Within DFT (PBEsol), triclinic AlTiBrCl₅ [P1] is found to have a formation energy from the elements of -1.5 eV/atom.
A Ga atom occupying a Sn lattice site in tetragonal SnMnNa₂Se₄ [I4̄] (1 in 4) was studied in MACE-MPA-0 (machine-learned potential), where its energy of substitution equals -0.5 eV.
A neutral Na vacancy (site 1 of 2) in trigonal ordered Rb₀.₅K₁.₅NaAs [P3m1] (32-atom cell) was studied in TASK, where its net spin magnetisation per cell equals 1.001 μB and its maximum local spin moment equals 0.139 μB.
Within HSE06 hybrid DFT, a neutral P vacancy in Cs2PtP2 [Cmcm] (30-atom cell, from the pure elements) (remark: doubtful: it includes the strain energy of another functional's geometry) is found to have an E_form of 2.1 eV.
Fr4SbAs5 [Cm] was studied in r2SCAN meta-GGA, where its average volume per atom equals 44 A^3/atom.
P substituting for O (site 4 of 11) in Bi4Ta2O11 [P-1] (1 in 22) was studied in DFT (PBEsol), where its energy of substitution equals 5.4 eV.
monoclinic Ta₂Se₃ [P2₁/m] was studied in r2SCAN meta-GGA, where its average volume per atom equals 20 A^3/atom.
tetragonal VTiS₄ [I4₁md] was studied in r2SCAN meta-GGA, where its average volume per atom equals 18 A^3/atom.
Within MACE-MPA-0 (machine-learned potential), an As atom occupying a Se lattice site (next to 6 Pb) in monoclinic Sn₂Pb₃S₃Se₂ [Cm] (1 in 6) is found to have an energy of substitution of 1.3 eV.
Within PET-OMat-S (machine-learned potential), the (101) surface of Ag4Cu [P4/nmm] (11.3 Å film) is found to have a specific surface energy of 0.9 J m⁻².
AgHg3BiO6 [R-3c] was studied in SevenNet-l3i5+D3(BJ) (machine-learned potential) (remark: doubtful: the cell is unstable against strain in DFT), where its B0 equals 57 GPa.
orthorhombic TlNa₄I₅ [Immm] was studied in r2SCAN+SOC (remark: doubtful: it includes the strain energy of another functional's geometry), where its formation energy from the elements equals -1.4 eV/atom.
Within MS-PBEl, In substituting for Sc in Sc2Zr3N4 [P-3m1] (1 in 8) is found to have a density of states within about 0.4 eV of the Fermi energy of 0.347 states/eV per atom.
monoclinic Sc₂Y₃SiTe₅ [C2/m] was studied in r2SCAN meta-GGA, where its ρ equals 5.205 g/cm^3, its mean distance to the closest neighbouring atom equals 2.904 angstrom, its unit-cell edge length a equals 13.54 angstrom, its unit-cell parameter b equals 5.997 angstrom, its unit-cell parameter c equals 8.492 angstrom and its conventional unit-cell parameter β equals 108.8 °.
A (001)-cut slab of AlNi₂Pt₆ (about 8 Å thick (on the ordered crystal's own axes), with Rh for the outermost Pt) was studied in r2SCAN meta-GGA, where its E_vac − EF equals 4.7 eV.
Within HSE06 hybrid DFT, a neutral As vacancy in BaMn2As2O [P4/mmm] (24-atom cell, from the pure elements) (remark: doubtful: it includes the strain energy of another functional's geometry) is found to have an E_form of 0.1 eV.
A (001) slab of orthorhombic yttrium chromite (5.2 Å film) was studied in PBEsol+U (remark: not the ground state), where its maximum local spin moment equals 2.826 μB.
Neutral Cu on the In site in monoclinic In₂Cu₃Pd₄ [C2/m] (36-atom cell) was studied in BEEF-vdW, where its density of states within about 0.4 eV of the Fermi energy equals 0.379 states/eV per atom.
Within DFT (PBEsol), TbNiSb2 [P4/nmm] is found to have a total magnetic moment per atom of 1.5 μB per atom.
An Au atom occupying a Cd lattice site (site 1 of 7) in trigonal ordered Cd₀.₈₇₅Hg₀.₁₂₅Se₀.₈₇₅Te₀.₁₂₅ [P3m1] (1 in 21) was studied in r2SCAN meta-GGA, where its unit-cell edge length a equals 4.364 angstrom, its unit-cell parameter c equals 28.67 angstrom, its avg. dopant–NN distance (4 neighbors) equals 2.609 angstrom and its relative change in mean atomic volume equals -0.605 %.
Within PBEsol+D3(BJ), SrBeAsH [P3m1] is found to have a computed band-gap energy of 1.4 eV.
A (112̄0) slab of rhombohedral BaZrO₃ (barium zirconate) [R3̄c] (11.8 Å film) was studied in DFT (PBEsol), where its E_vac − E_VBM equals 6.0 eV.
Within HSE06 hybrid DFT, a (112̄0) slab of trigonal In₆Ni₃Pd [P3m1] (8.8 Å film) (remark: doubtful: it includes the strain energy of another functional's geometry) is found to have a specific surface energy of 1.0 J m⁻².
Within DFT (PBEsol), orthorhombic ordered SnCdSTe₀.₅Se₀.₅ [Pmm2] is found to have an average volume per atom of 24 A^3/atom.
An Au atom occupying a Pt lattice site in tetragonal Pd₂PtBa₄ [I4̄2d] (1 in 4) was studied in r2SCAN meta-GGA, where its density of states within about 0.4 eV of the Fermi energy equals 0.551 states/eV per atom.
Within HSE06 hybrid DFT, a (001) slab of cubic Ca₂NF (calcium nitride fluoride) [Fd3̄m] (4.9 Å film) is found to have a conduction band minimum below the vacuum level of 1.4 eV.
Zr substituting for Sc in Sc2PBi [R-3m] (1 in 14) was studied in PET-OMAD-S (machine-learned potential), where its energy of substitution equals 0.4 eV.
Within HSE06 hybrid DFT, a (100) slab of orthorhombic SrO₂ (strontium peroxide) [Immm] (18.9 Å film) is found to have a computed min. direct gap of 3.408 eV.
A Zn atom occupying an In lattice site in monoclinic Sn₂InPd₃ [C2/m] (1 in 6) was studied in r2SCAN meta-GGA, where its density of states within about 0.4 eV of the Fermi energy equals 0.414 states/eV per atom.
Within rVV10, a (110) slab of B2 RuV (10.5 Å film) is found to have an E_vac − EF of 4.9 eV.
Bi substituting for Sr in rock-salt SrO [Fm-3m] (1 in 16) was studied in DFT (PBEsol) (remark: doubtful), where its energy of substitution equals 5.3 eV.
A neutral Zn vacancy (8-fold site) in tetragonal SnZn₃Pt₄Ca₂ [P4̄m2] (30-atom cell, from the pure elements) was studied in HSE06 hybrid DFT (remark: doubtful: it includes the strain energy of another functional's geometry), where its E_form equals 1.3 eV.